Simulation summary

## NbLa₂KO₆ (C2/m), +2% biaxial strain in the (001) plane, other dimensions held
HSEsol results
calculated band gap: 5.23 eV

## ZB InP
revTPSS results
calculated band gap: 0.69 eV
experiment: band gap = 1.35 eV (sphalerite, at Γ)

## AuAg₂Pt₃Ca₃Sr₃ (C2), +2.4% biaxial strain in the (100) plane
optB88-vdW results
calculated band gap: 0.00 eV

## Nb₂Ti (P6₃/mmc)
HISS results
calculated band gap: 0.00 eV

## Mo₃NbC₂N₂ (P3̄m1)
LDA results
calculated band gap: 0.00 eV

## chalcopyrite CuGaS2 (I-42d)
revPBE0 results
calculated band gap: 2.89 eV
experiment: band gap = 2.4 eV (chalcopyrite, direct)

## Sc3SeS2 (Immm)
HSE06 results
calculated band gap: 0.00 eV

## Sc4ZrC4 (I4/m)
OFR2 results
calculated band gap: 0.00 eV

## beta-Nb₂N
r2SCAN+rVV10 results
calculated band gap: 0.00 eV
experiment: Nb2N (hexagonal, P63/mmc): band gap = 0 eV (a metal, no gap)

## SnGaTi₄ (C2/m)
r2SCAN+SOC results
calculated band gap: 0.00 eV

## CeNa₂CsCl₆ (R3)
PBE0 results
calculated band gap: 5.69 eV

## InNiY₂ (P4/mmm)
HSE06 results
calculated band gap: 0.00 eV

## CuRh2Zn (I-4m2)
HISS results
calculated band gap: 0.00 eV

## AuRb₂Cl (Cmcm), -1.2% uniaxial strain along [010]
PBEsol results
calculated band gap: 0.24 eV

## Ru2Ir (P-6m2)
HISS results
calculated band gap: 0.00 eV

## CuSrSb (P6̄m2), on the lattice of SrPtSb
TM results
calculated band gap: 0.00 eV

## Cu₄SeO (P4̄3m)
r2SCAN0 results
calculated band gap: 3.39 eV

## Cs2Al2P2S (C2/m), -2% biaxial strain in the (001) plane
PBEsol+D3(BJ) results
calculated band gap: 1.58 eV

## PtLaNAs (P4/nmm)
LDA results
calculated band gap: 0.00 eV

## ordered Cd₀.₄Hg₀.₄Zn₀.₂S (Cm)
HSE06 results
calculated band gap: 1.45 eV

## CdVAlO4 (Imma)
HISS results
calculated band gap: 3.97 eV

## LuSi (Cmcm), on the lattice of HfSi
MS-B86bl results
calculated band gap: 0.00 eV
experiment: unstrained LuSi (Cmcm): band gap = 0 eV (metallic, no gap)

## In₄Al₃As₂Bi₅ (R3m)
HSE06 results
calculated band gap: 0.00 eV

## Al₃AuLa₃Si₂ (P6̄2m)
HSE03 results
calculated band gap: 0.00 eV

## ordered CaZn₀.₅Hg₀.₅As (Cm)
r2SCAN results
calculated band gap: 0.79 eV

## Ga₂InAuBa (Imm2)
vdW-DF-cx results
calculated band gap: 0.00 eV

## AlB2P3 (P3m1)
WC results
calculated band gap: 0.16 eV

## NaPSe₂ (R3̄m), on the lattice of NaAsSe2
rSCAN results
calculated band gap: 0.44 eV

## Rh₂AlSc (Immm)
r2SCAN results
calculated band gap: 0.00 eV

## Pd8B3C (P422), on the lattice of Co8B3C
r2SCAN results
calculated band gap: 0.00 eV

## Cd3SnSe4 (I-42m), -1% uniaxial strain along [100]
PBEsol results
calculated band gap: 0.85 eV

## RbF2 (I4/mmm), +3% uniaxial strain along [100]
HSE06 results
calculated band gap: 0.00 eV